Computed values

Task: estimate the GGA-PBE result for trigonal FeNiSe$_{2}$ [P$\bar{3}$m1, #164].
Answer: θ$_{D}$ from the mean sound velocity 302.9 K

Q: What does GGA-PBEsol give for trigonal Al$_{2}$CS [P3m1, #156]?
A: The θ$_{D}$ from the mean sound velocity is 628.0 K.

Q: What does MACE-MPA-0 (machine-learned potential) give for CsRb2TaO8 [I-42m]?
A: The θ$_{D}$ from the mean sound velocity is 243.2 K.

Task: estimate the PET-OMAD-S (machine-learned potential) result for tetragonal RuIr [P4/mmm, #123].
Answer: θ$_{D}$ from the mean sound velocity 520.5 K

Q: What does GGA-PBEsol give for cubic CoCu$_{3}$ [Pm$\bar{3}$m, #221]?
A: The θ$_{D}$ from the mean sound velocity is 372.0 K.

Task: estimate the SevenNet-l3i5 (machine-learned potential) result for rhombohedral Mg$_{3}$CdZn$_{4}$O$_{8}$ [R$\bar{3}$m, #166].
Answer: θ$_{D}$ from the mean sound velocity 475.4 K

Q: What does SevenNet-0 (machine-learned potential) give for rhombohedral Bi$_{2}$ScTiO$_{6}$ [R3, #146]?
A: The θ$_{D}$ from the mean sound velocity is 309.6 K.

Task: estimate the GGA-PBEsol result for rhombohedral Al$_{2}$InGaO$_{6}$ [R3, #146].
Answer: θ$_{D}$ from the mean sound velocity 677.0 K

Q: What does GGA-PBEsol give for orthorhombic Cd$_{5}$S$_{2}$Se$_{2}$Te [Imm2, #44]?
A: The θ$_{D}$ from the mean sound velocity is 189.3 K.

Task: estimate the PET-MAD-S 1.6 (machine-learned potential) result for monoclinic CdPb$_{3}$Sn$_{2}$S$_{6}$ [Pm, #6].
Answer: θ$_{D}$ from the mean sound velocity 203.3 K

Q: What does GGA-PBEsol give for cubic Na$_{4}$HF$_{3}$ [Pm$\bar{3}$m, #221]?
A: The θ$_{D}$ from the mean sound velocity is 482.8 K.

Task: estimate the GGA-PBE result for orthorhombic HfTiN$_{2}$ [Pmmn, #59].
Answer: θ$_{D}$ from the mean sound velocity 606.9 K

Task: estimate the PET-OMAD-S (machine-learned potential) result for In2Al2P3Sb [Amm2].
Answer: θ$_{D}$ from the mean sound velocity 304.1 K

Q: What does GGA-PBEsol give for orthorhombic In$_{3}$As$_{2}$P [Cmc2$_{1}$, #36]?
A: The θ$_{D}$ from the mean sound velocity is 249.2 K.

Task: estimate the MACE-MPA-0+D3(BJ) (machine-learned potential) result for CaMgSi [F-43m].
Answer: θ$_{D}$ from the mean sound velocity 468.5 K

Task: estimate the GGA-PBEsol result for monoclinic In$_{2}$GaAlAs$_{4}$ [Cm, #8].
Answer: θ$_{D}$ from the mean sound velocity 285.9 K

Q: What does SevenNet-0 (machine-learned potential) give for triclinic Si$_{3}$GeN$_{4}$O$_{2}$ [P1, #1]?
A: The θ$_{D}$ from the mean sound velocity is 698.8 K.

Q: What does PET-OMAD-S (machine-learned potential) give for orthorhombic Zn$_{3}$Ag$_{5}$ [Amm2, #38]?
A: The θ$_{D}$ from the mean sound velocity is 231.0 K.

Task: estimate the PET-OMAD-S (machine-learned potential) result for ZrTaC2 [P4/mmm].
Answer: θ$_{D}$ from the mean sound velocity 570.7 K

Task: estimate the LDA result for orthorhombic InGa$_{4}$As$_{5}$ [Imm2, #44].
Answer: θ$_{D}$ from the mean sound velocity 317.5 K